Q: What does PBEsol+DMFT give for Sr$_2$FeTaO$_6$ (Fm$\bar{3}$m)?
A: The largest lasting magnetic moment of any d shell in the paramagnetic regime is 4.678 Bohr magnetons and the largest instantaneous d-shell moment m$_{inst}$ is 4.709 Bohr magnetons.

Task: estimate the PBEsol result for Cu$_4$SnGeTe$_6$ (Cm) (+1% uniaxial strain along [010]).
Answer: N(E) within ~0.4 eV of E$_F$ 0.243 states/eV per atom, ΔE vs. the undeformed cell 0.538 meV per atom and tension-positive uniaxial stress 0.649 GPa

Q: What does r²SCAN+D3(BJ) give for monoclinic benzene (C$_6$H$_6$) (-1.5% biaxial strain in the (001) plane)?
A: The ΔE vs. the undeformed cell is 0.189 meV per atom and the mean biaxial stress (tension positive) is -0.227 GPa.

Task: estimate the HSE06 result for Sc3Pd2In4 (P-6).
Answer: N(E) within ~0.2 eV of E$_F$ 0.235 states/eV per atom

Q: What does PBEsol give for BaSr$_2$MgTe$_4$ (P$\bar{1}$)?
A: The m$_h$* (harmonic average over directions) is 0.311 m_0 and the ΔE relative to the P2/m ordered structure (46% unlike pairs) is -19.59 meV per atom.

Q: What does WC give for InAl$_3$SbAs$_3$ (P3m1) (+2% biaxial strain in the (0001) plane)?
A: The calculated E$_g$^dir is 0.299 eV.

Q: What does r²SCAN-L give for SnGeO3 (R-3) (+2% uniaxial strain along [11-20])?
A: The calculated electronic band gap is 2.23 eV.

Q: What does HSE06 give for Ba$_2$HgAs$_2$ (Cmc2$_1$) (-2.4% biaxial strain in the (001) plane, other dimensions held)?
A: The calculated E$_g$^dir is 0.701 eV.

Q: What does MACE-MPA-0 (machine-learned potential) give for Cr$_2$FeGaN (P4/mmm) (-1.2% biaxial strain in the (001) plane)?
A: The ΔE vs. the undeformed cell is 3.045 meV per atom and the mean biaxial stress (tension positive) is -3.824 GPa.

Q: What does PBEsol give for VInO$_3$ (P6$_3$/mmc) (on the lattice of VGaO3)?
A: The N(E) within ~0.2 eV of E$_F$ is 0.795 states/eV per atom, the spin polarization near E$_F$ is 98.75 % and the highest spin moment of any atom is 1.881 Bohr magnetons.

Q: What does rev-vdW-DF2 give for MoSnSSe$_3$ (Cm)?
A: The N(E) within ~0.2 eV of E$_F$ is 0.454 states/eV per atom.

Q: What does PBEsol give for TiCo$_7$ (P$\bar{6}$m2) (-1.5% biaxial strain in the (0001) plane)?
A: The net magnetization is 1.00 μB/atom.

Task: estimate the r²SCAN-L result for CrAuPd6 (P4/mmm) (remark: not the ground state).
Answer: N(E) within ~0.2 eV of E$_F$ 1.336 states/eV per atom, spin polarization near E$_F$ 30.97 % and highest spin moment of any atom 2.970 Bohr magnetons

Q: What does MACE-MPA-0 (machine-learned potential) give for Fe$_5$Co$_6$Ga (Immm)?
A: The minimum optical phonon frequency ω$_{min}$ at the Γ point (imaginary modes negative) is 121.6 cm-1.

Q: What does HSE06 give for RbY$_2$TlSe$_4$ (P$\bar{6}$m2) (+1% biaxial strain in the (11-20) plane)?
A: The calculated E$_g$^dir is 3.313 eV, the m$_h$* (harmonic average over directions) is 0.673 m_0, the ΔE vs. the undeformed cell is 1.394 meV per atom and the mean biaxial stress (tension positive) is 0.770 GPa.

Task: estimate the GW (G0W0 from PBEsol) result for beta-acetonitrile (C2H3N) (Cmc21) (at 3 GPa).
Answer: calculated electronic band gap 9.50 eV

Q: What does PET-OMat-S (machine-learned potential) give for Ni$_6$In$_2$Sn$_4$BiSb (P1)?
A: The enthalpy of formation is -0.18 eV/atom.

Task: estimate the optB86b-vdW result for Sr$_2$PtZn (R3m) (remark: doubtful: it includes the strain energy of another functional's geometry).
Answer: enthalpy of formation -0.59 eV/atom

Q: What does optPBE-vdW give for Mo4Ru3Ni3 (P3m1)?
A: The N(E) within ~0.2 eV of E$_F$ is 1.240 states/eV per atom.

Task: estimate the PBEsol+DMFT result for MnHgBr$_2$ (C2/m).
Answer: largest lasting magnetic moment of any d shell in the paramagnetic regime 4.854 Bohr magnetons and largest instantaneous d-shell moment m$_{inst}$ 4.868 Bohr magnetons

Q: What does optB88-vdW give for Ca$_2$Cu$_6$P$_5$ (I4/mmm) (-2.4% biaxial strain in the (001) plane)?
A: The N(E) within ~0.4 eV of E$_F$ is 0.213 states/eV per atom.

Task: estimate the PBEsol result for MnNi6Zn (P-6m2) (-2.4% uniaxial strain along [1-100]).
Answer: N(E) within ~0.2 eV of E$_F$ 1.066 states/eV per atom, spin polarization near E$_F$ -28.86 %, highest spin moment of any atom 3.001 Bohr magnetons and tension-positive uniaxial stress -5.805 GPa

Task: estimate the PBEsol result for LiAg$_2$TaSe$_4$ (P$\bar{4}$2m).
Answer: volume 28.7 A^3/atom

Q: What does SevenNet-l3i5 (machine-learned potential) give for PtAgF6 (R-3) (started as P-1)?
A: The volume is 15.3 A^3/atom.